Calculated properties

[PBEsol] MoSi4C5 [P3m1, trigonal], point defect B_Si (site 4 of 4), 1 of 16 replaced: energy of substitution = 1.37 eV
[HSE06@PBE] r-BN [R3m, rhombohedral], nanosheet, N = 2 layers (remark: doubtful): VBM depth below vacuum = 6.56 eV
[PBEsol] Lu2ScTaO7 [Ama2]: hole effective mass (harmonic mean over directions) = 1.681 m_0, mixing energy relative to Lu3TaO7 and Sc3TaO7 in the C2221 structure = -11.72 meV per atom
[PBE] PdAu [R-3m], (11-20) surface, 4.3 Å film: surface energy σ = 1.30 J m-2
[r2SCAN] Ga3Pt5 [Cmmm, orthorhombic], point defect Si_Ga (next to 2 Ga and 10 Pt), 1 of 12 replaced: near-Fermi-level density of states (DOS, window half-width ≈ 0.4 eV) = 0.298 states/eV per atom
[r²SCAN+D3(BJ)-ATM] ZnAgZrC2(100) surface [I-4m2, tetragonal], 8.1 Å thick layer: near-Fermi-level density of states (DOS, window half-width ≈ 0.2 eV) = 0.278 states/eV per atom
[RPBE] FeCoPt [Imm2], (100) surface, 3.9 Å film: work function = 4.43 eV
[optB88-vdW] BiSbBr6 [R3, rhombohedral], nanosheet, 1-layer: formation energy per atom = -0.89 eV atom⁻¹
[AM05] perovskite KMgF3 [Pm-3m], neutral K vacancy, 40-atom cell: computed max. energy gap near E_F = 7.407 eV, computed energy gap between occupied and unoccupied states = 0.000 eV
[PBEsol] Mo3Co3W2 [C2, monoclinic]: formation energy per atom = 0.19 eV atom⁻¹
[SevenNet-l3i5 (machine-learned potential)] Sc4InN5 [Immm]: G_H = 116.0 GPa, Young's modulus (Voigt–Reuss–Hill average) = 289.5 GPa, polycrystalline Poisson's ratio ν (Hill average) = 0.248, longitudinal sound speed in the polycrystalline material = 8.227 km/s, aggregate shear-wave velocity V_S = 4.760 km/s, Debye temperature from elastic constants = 690.3 K
[LDA] TiWAl6 [P4/mmm]: near-Fermi-level density of states (DOS, window half-width ≈ 0.4 eV) = 0.365 states/eV per atom